Calculated properties

BiOSe (I4/mmm, No. 139), +2% uniaxial strain along [001], other dimensions held | GGA-PBEsol | strain energy 2.565 meV/atom | uniaxial normal stress (compression negative) 2.209 GPa
RbKCaH4 (I4mm), under +5.4% shear between [001] and [100] | r²SCAN | strain energy 2.168 meV/atom | stress in shear 0.630 GPa
CoTa$_{2}$ (I4/mcm, No. 140), -1% biaxial strain in the (110) plane | r2SCAN+SOC | strain energy 3.079 meV/atom | mean in-plane normal stress in the tension-positive convention -3.330 GPa
GeO$_{4}$Ti (I$\bar{4}$m2, No. 119), -2% biaxial strain in the (001) plane | rigid-ion Morse (force field) | strain energy 9.467 meV/atom | mean in-plane normal stress in the tension-positive convention -7.037 GPa
Al$_{4}$Ga$_{4}$Se$_{7}$Te (P3m1, No. 156), +2% uniaxial strain along [11-20], other dimensions held | PET-MAD-S 1.6+D3(BJ) (machine-learned potential) | strain energy 2.851 meV/atom | uniaxial normal stress (compression negative) 1.782 GPa
CdK$_{2}$SiTe$_{4}$ (I$\bar{4}$2m, No. 121), +3.6% shear strain between [110] and [001] | PET-MAD-S 1.6 (machine-learned potential) | strain energy 1.225 meV/atom | stress in shear 0.344 GPa
MgZnIn4O8 (F-43m), -0.75% uniaxial strain along [111] | r2SCAN+rVV10 | strain energy 0.436 meV/atom | uniaxial normal stress (compression negative) -1.467 GPa
Mg$_{3}$N$_{2}$ (P6$_{3}$/mmc, No. 194), -0.75% biaxial strain in the (0001) plane | SG4 | strain energy 1.332 meV/atom | mean in-plane normal stress in the tension-positive convention -2.206 GPa
Li$_{2}$NbO$_{6}$Ta (Amm2, No. 38), -0.5% biaxial strain in the (001) plane | vdW-DF2 | strain energy 0.305 meV/atom | mean in-plane normal stress in the tension-positive convention -0.665 GPa
Ba2Au4ZnGaIn2 (C222), +2% biaxial strain in the (001) plane | BEEF-vdW | strain energy 2.428 meV/atom | mean in-plane normal stress in the tension-positive convention 0.889 GPa
AlGaMgSSeTe$_{2}$ (P1, No. 1), +1.5% biaxial strain in the (010) plane, other dimensions held | MACE-MPA-0 (machine-learned potential) | strain energy 3.372 meV/atom | mean in-plane normal stress in the tension-positive convention 1.203 GPa
Cu$_{2}$LaLuO$_{2}$Se$_{2}$ (P4mm, No. 99), -2.4% uniaxial strain along [100] | PET-MAD-S 1.6 (machine-learned potential) | strain energy 4.041 meV/atom | uniaxial normal stress (compression negative) -3.243 GPa